DFT results

formula & symmetry & method & remark & energy difference ΔE with respect to the P-6m2 arrangement having 25% dissimilar-atom pairs [meV per atom] \\
\hline
TaNbN2 & Ama2 & DFT-r2SCAN & doubtful: it includes the strain energy of another functional's geometry & 0.460 \\